Crystal & Space group & Method & Remark & Calculated electronic band gap [eV] \\
\hline
Mg$_{2}$Mn$_{5}$STe$_{6}$ & #160 & DFT-HSE06 & not the ground state & 1.44 \\
Hf$_{2}$TiAlC$_{4}$ & #47 & optPBE-vdW & - & 0.00 \\